crystal & system & functional & remark & result \\
\hline
interstitial H in the Al$_{2}$O$_{3}$/Ge(001) interface region & 0.7 Å into the amorphous Al2O3 from interface 1, the upper (001) face of Ge against Al2O3, bonded to 1 O at charge +1, bonded to 1 O at charge -1 & HSE06 hybrid DFT & one site in one model; its depth differs with its charge & net magnetic moment (spin only) in charge state +1 0.00 μB; nearest-neighbor distance of the H atom, to O, charge state +1 0.957 Å; atomic charge of H in the intrinsic atomic orbital basis, charge state +1 0.41 e \\
missing O atom near the interface of amorphous La$_{2}$O$_{3}$ with amorphous HfO$_{2}$ & distance to interface 1 = 1.3 Å, in a-HfO$_{2}$, nearest neighbors 3 × Hf, 1 × La & HSE06 hybrid DFT & one site in one model & net magnetic moment (spin only) in charge state -2 0.00 μB; d(Hf–Hf), shortest across the vacancy in the -2 charge state 3.20 Å \\
an O vacancy with added NH near the interface of amorphous SiO2 on amorphous InGaZnO4 & 1.6 Å into the amorphous SiO2 from interface 1 & HSE06 hybrid DFT & one site in one model & net magnetic moment (spin only) in charge state 0 0.00 μB \\
V_Al near the SiO$_{2}$/Al$_{0.25}$Ga$_{0.75}$N interface on the polar faces of Al$_{0.25}$Ga$_{0.75}$N & interface 1 (SiO$_{2}$ against metal-polar (0001) Al$_{0.25}$Ga$_{0.75}$N), 3.1 Å into Al$_{0.25}$Ga$_{0.75}$N, bonded to 4 N & HSE06 hybrid DFT & one site in one model; the defect moves or rebonds away from this site & net magnetic moment (spin only) in charge state +4 1 μB; d(N–N), shortest across the vacancy in the +4 charge state 1.26 Å; largest Hirshfeld atomic magnetic moment, on N, in charge state +4 0.81 μB \\
interstitial O near the interface of orthorhombic Hf0.5Zr0.5O2(100) on amorphous SiO2 & 0.1 Å into the orthorhombic Hf0.5Zr0.5O2 from interface 1, bonded to 2 Hf + 1 Zr at charge +1, bonded to 1 Hf + 1 Si + 1 Zr at charge -2 & HSE06 hybrid DFT & one site in one model; the defect moves or rebonds away from this site & net magnetic moment (spin only) in charge state -1 1 μB; nearest-neighbor distance of the O atom, to Si, charge state -1 1.631 Å; atomic charge of O in the intrinsic atomic orbital basis, charge state -1 -0.82 e; largest Hirshfeld atomic magnetic moment, on O, in charge state -1 0.78 μB \\
N-on-O substitutional defect near the amorphous HfO$_{2}$/amorphous InGaZn$_{4}$O$_{7}$ heterointerface & a-InGaZn$_{4}$O$_{7}$ side, 6.5 Å from interface 2, local coordination 1 Ga + 1 In + 2 Zn & HSE06 hybrid DFT & one site in one model & net magnetic moment (spin only) in charge state +5 0.00 μB; nearest-neighbor distance of the N atom, to O, charge state +5 1.202 Å; atomic charge of N in the intrinsic atomic orbital basis, charge state +5 0.36 e \\
one O atom on freestanding h-BN monolayer with a Stone–Thrower–Wales defect & relaxed defect has out-of-plane asymmetry, one face labeled upper, at the transition state for passing through it & r²SCAN+rVV10 & bonds of the sheet break open; the atom heals the defect & total m$_{spin}$ 0.00 μB \\
a Ge vacancy near the interface of HfO2/SiO2 on Si0.75Ge0.25(001) strained to Si & 3.1 Å into the Si0.75Ge0.25 from interface 4, the lower (001) face of Si0.75Ge0.25 against SiO2, at a site bonded to 2 Ge + 2 Si & HSE06 hybrid DFT & one site in one model & net magnetic moment (spin only) in charge state 0 0.00 μB; d$_{min}$(Si-Ge) across the vacancy, q = 0 2.71 Å \\
interstitial H in the HfSiO$_{4}$/Si(001) interface region & 0.6 Å into the Si from interface 1, the upper (001) face of Si against HfSiO4, bonded to 1 O at charge +1, bonded to 2 Hf at charge -1 & HSE06 hybrid DFT & one site in one model; its depth differs with its charge & net magnetic moment (spin only) in charge state -1 0.00 μB; nearest-neighbor distance of the H atom, to Hf, charge state -1 1.938 Å; atomic charge of H in the intrinsic atomic orbital basis, charge state -1 -0.29 e \\
undercoordinated In with one dangling bond, two bonds to As and one to O near the interface of Al$_{2}$O$_{3}$-capped, In-terminated InAs(001) & 0.5 Å inside InAs from interface 2, where its bottom cation-terminated (001) surface meets Al$_{2}$O$_{3}$ & HSE06 hybrid DFT & one site in one model & net magnetic moment (spin only) in charge state 0 1 μB; nearest-neighbor distance of the In atom, to O, charge state 0 2.156 Å; atomic charge of In in the intrinsic atomic orbital basis, charge state 0 0.51 e; largest Hirshfeld atomic magnetic moment, on In, in charge state 0 0.39 μB \\
Pb on Ga's site in free-standing monolayer GaSe & - & HSE06 hybrid DFT & such sites, shapes and spins missed their lab check & net spin magnetic moment (q = -1) 0.0 μB; d(Pb–Se) to the nearest neighbour at q = -1 2.87 Å; Bader charge of the Pb atom in charge state -1 0.72 e \\
near-interface V_Si at the polar faces of 4H-SiC under nitrided SiO$_{2}$ & 5.8 Å into the 4H-SiC from interface 1, the Si face, (0001), of 4H-SiC against nitrided SiO2, at a site bonded to 4 C & HSE06 hybrid DFT & one site in one model; the defect moves or rebonds away from this site & net magnetic moment (spin only) in charge state 0 2 μB; d(C–C), shortest across the vacancy in the 0 charge state 1.53 Å; largest Hirshfeld atomic magnetic moment, on C, in charge state 0 0.46 μB \\
O vacancy plus Cl close to the interface between Al$_{2}$O$_{3}$ and the cation-terminated (001) face of In$_{0.5}$Ga$_{0.5}$As & In$_{0.5}$Ga$_{0.5}$As side, 0.1 Å from interface 1, i.e. the upper (001) face of In$_{0.5}$Ga$_{0.5}$As with cation termination meeting Al$_{2}$O$_{3}$ & HSE06 hybrid DFT & one site in one model; its depth differs with its charge & net magnetic moment (spin only) in charge state -1 0.00 μB; nearest-neighbor distance of the Cl atom, to In, charge state -1 2.623 Å; atomic charge of Cl in the intrinsic atomic orbital basis, charge state -1 -0.40 e \\
In-on-Al substitutional defect near the amorphous Al$_{2}$O$_{3}$/amorphous InGa$_{3}$Zn$_{2}$O$_{8}$ heterointerface & site in the amorphous Al$_{2}$O$_{3}$ film, 1.3 Å off interface 2, CN = 4 (O) & HSE06 hybrid DFT & one site in one model & net magnetic moment (spin only) in charge state 0 0.00 μB; nearest-neighbor distance of the In atom, to O, charge state 0 1.990 Å; atomic charge of In in the intrinsic atomic orbital basis, charge state 0 1.25 e \\
C on O's site with added H near the interface of amorphous Al2O3 on amorphous In3GaZn2O8 & 0.3 Å into the amorphous Al2O3 from interface 1 & HSE06 hybrid DFT & one site in one model; the passivant doesn't stay bonded at the defect & net magnetic moment (spin only) in charge state +7 0.00 μB \\
interstitial O near the interface of amorphous Al2O3 on amorphous InGaZn4O7 & 6.4 Å into the amorphous InGaZn4O7 from interface 2, bonded to 3 In at charge 0, bonded to 3 In at charge -2 & HSE06 hybrid DFT & one site in one model; its depth differs with its charge & net magnetic moment (spin only) in charge state -1 1 μB; nearest-neighbor distance of the O atom, to In, charge state -1 2.070 Å; atomic charge of O in the intrinsic atomic orbital basis, charge state -1 -0.84 e; largest Hirshfeld atomic magnetic moment, on O, in charge state -1 0.48 μB \\
an O vacancy with added N near the interface of amorphous HfO2 on amorphous SiO2 & 1.2 Å into the amorphous HfO2 from interface 1 & HSE06 hybrid DFT & one site in one model & net magnetic moment (spin only) in charge state +1 0.00 μB; nearest-neighbor distance of the N atom, to O, charge state +1 1.393 Å; atomic charge of N in the intrinsic atomic orbital basis, charge state +1 -0.51 e \\
near-interface H_i at the GaN(0001)/Al$_{2}$SiO$_{5}$ interface & depth 0.3 Å in GaN from interface 2 (N-polar (000$\bar{1}$) GaN/Al$_{2}$SiO$_{5}$), q = +1: bonded to 1 N, q = -1: bonded to 1 Si & HSE06 hybrid DFT & one site in one model; the H stays a proton, with its electrons on the stack's own atoms & net magnetic moment (spin only) in charge state 0 1 μB; nearest-neighbor distance of the H atom, to N, charge state 0 1.052 Å; atomic charge of H in the intrinsic atomic orbital basis, charge state 0 0.21 e; largest Hirshfeld atomic magnetic moment, on Si, in charge state 0 0.42 μB \\
one Se atom on free-standing graphene with a trivacancy & saddle-point configuration for penetration & RPBE-D3(0) on r²SCAN+rVV10 geometries & bonds of the sheet break open & total m$_{spin}$ 1.99 μB \\
Ga-on-Hf substitutional defect near the amorphous HfO$_{2}$/amorphous In$_{3}$GaZn$_{2}$O$_{8}$ heterointerface & site in the amorphous HfO$_{2}$ film, 2.0 Å off interface 2, CN = 7 (O) & HSE06 hybrid DFT & one site in one model & net magnetic moment (spin only) in charge state +1 0.00 μB; nearest-neighbor distance of the Ga atom, to O, charge state +1 1.864 Å; atomic charge of Ga in the intrinsic atomic orbital basis, charge state +1 1.05 e \\
interstitial H near the interface of orthorhombic Hf0.5Zr0.5O2(100) on amorphous Al2O3 & 0.2 Å into the orthorhombic Hf0.5Zr0.5O2 from interface 2, bonded to 1 O at charge +1, bonded to 1 Al at charge -1 & HSE06 hybrid DFT & one site in one model; its depth differs with its charge & net magnetic moment (spin only) in charge state -1 0.00 μB; nearest-neighbor distance of the H atom, to Al, charge state -1 1.704 Å; atomic charge of H in the intrinsic atomic orbital basis, charge state -1 -0.30 e \\
one O atom on free-standing graphene with a six-atom hole (one ring) whose 6 rim atoms each carry one F & saddle-point configuration for penetration & r²SCAN+rVV10 & - & total m$_{spin}$ 0.00 μB \\
interstitial H near SiO$_{2}$-covered polar faces of GaN & 1.8 Å into the amorphous SiO2 from interface 1, the Ga face, (0001), of GaN against SiO2, bonded to 1 O at charge +1, bonded to 1 Ga at charge -1 & HSE06 hybrid DFT & one site in one model & net magnetic moment (spin only) in charge state +1 0.00 μB; nearest-neighbor distance of the H atom, to O, charge state +1 0.967 Å; atomic charge of H in the intrinsic atomic orbital basis, charge state +1 0.42 e \\
one F atom on unsupported pristine monolayer WSe$_{2}$ in the 1H phase & saddle-point configuration for penetration & RPBE-D3(0) on r²SCAN+rVV10 geometries & - & total m$_{spin}$ 1 μB \\
Cl-adatom defect on free-standing monolayer GeSe in the puckered phase & - & HSE06 hybrid DFT & such sites, shapes and spins missed their lab check & net spin magnetic moment (q = +1) 0.0 μB; d(Cl–Ge) to the nearest neighbour at q = +1 2.15 Å; vertical height of Cl above the outermost atomic layer of the monolayer, charge state +1 1.67 Å; Bader charge of the Cl atom in charge state +1 -0.53 e; net spin magnetic moment (q = 0) 1 μB; d(Cl–Ge) to the nearest neighbour at q = 0 2.25 Å \\
V_N near the Si$_{3}$N$_{4}$/GaN interface on the polar faces of GaN & interface 2 between GaN (N face, (000$\bar{1}$)) and amorphous Si$_{3}$N$_{4}$, 1.8 Å into the Si$_{3}$N$_{4}$, 3 Si nearest neighbours & HSE06 hybrid DFT & one site in one model & net magnetic moment (spin only) in charge state -1 0.00 μB; d(Si–Si), shortest across the vacancy in the -1 charge state 2.44 Å \\
missing O atom with N added, near the boundary of amorphous Al$_{2}$O$_{3}$ on amorphous InGaZnO$_{4}$ & distance from interface 1 into the amorphous Al$_{2}$O$_{3}$: 2.0 Å & HSE06 hybrid DFT & one site in one model; the defect moves or rebonds away from this site & net magnetic moment (spin only) in charge state +5 0.00 μB; nearest-neighbor distance of the N atom, to O, charge state +5 1.227 Å; atomic charge of N in the intrinsic atomic orbital basis, charge state +5 0.37 e \\
hydrogen interstitial close to the amorphous Al$_{2}$O$_{3}$/amorphous Si$_{3}$N$_{4}$ interface & d = 3.8 Å from interface 2 into a-Si$_{3}$N$_{4}$, bonding: 1 N (q = +1), 1 Si (q = -1) & HSE06 hybrid DFT & one site in one model; its rebonding leaves an atom further out short of a bond; the H stays a proton, with its electrons on the stack's own atoms & net magnetic moment (spin only) in charge state 0 1 μB; nearest-neighbor distance of the H atom, to N, charge state 0 1.008 Å; atomic charge of H in the intrinsic atomic orbital basis, charge state 0 0.32 e; largest Hirshfeld atomic magnetic moment, on Si, in charge state 0 0.51 μB \\
oxygen interstitial close to the amorphous HfO$_{2}$/amorphous InGaZnO$_{4}$ interface & site 0.8 Å deep on the a-HfO$_{2}$ side of interface 2, coordination 1 Hf + 1 In + 1 O for q = 0, 3 Hf + 1 In for q = -2 & HSE06 hybrid DFT & one site in one model & net magnetic moment (spin only) in charge state 0 0.00 μB; shortest bond length of the O atom, to O, charge state 0 1.446 Å; atomic charge of O in the intrinsic atomic orbital basis, charge state 0 -0.42 e \\
1H-WS$_{2}$ monolayer (free-standing) with two nearest-possible S vacancies on opposite faces, plus one F atom & saddle-point configuration for penetration & rev-vdW-DF2 on r²SCAN+rVV10 geometries & bonds of the sheet break open & total m$_{spin}$ 1 μB; magnitude of the largest atomic moment opposing the main one, in its PAW sphere 0.70 μB; magnitude of the largest atomic moment in its PAW sphere 0.73 μB \\
one F atom on freestanding h-BN monolayer with a V_B defect having its 3 rim sites occupied by substitutional O & saddle-point configuration for penetration & r²SCAN+rVV10 & bonds of the sheet break open & total m$_{spin}$ 1 μB \\
one Cl atom on freestanding h-BN monolayer with a Stone–Thrower–Wales defect & lower-side approach, landing configuration, relaxed defect asymmetric between its two faces, one called upper & HSE06-D3(BJ) on r²SCAN+rVV10 geometries & bonds of the sheet break open; new bonds form within the sheet; the atom heals the defect & total m$_{spin}$ 1 μB; calculated gap between the highest occupied and lowest unoccupied states at Γ for a sheet supercell of 72 atoms 1.72 eV \\